Calculated properties

Q: What does r2SCAN give for β-molybdenum diboride (space group R3̄m)?
A: The electron-phonon resistivity at 300 K is 9.9 μΩ cm.
Measurements on MoB2 (hexagonal, P6/mmm) find a resistivity of 45 μΩ cm.

Task: estimate the r2SCAN result for Sc₅GeS₄ (space group I4/m).
Answer: electron-phonon resistivity at 300 K 25.0 μΩ cm

Task: estimate the r2SCAN result for Sc3AlO (space group Pm-3m).
Answer: electron-phonon resistivity at 300 K 31.0 μΩ cm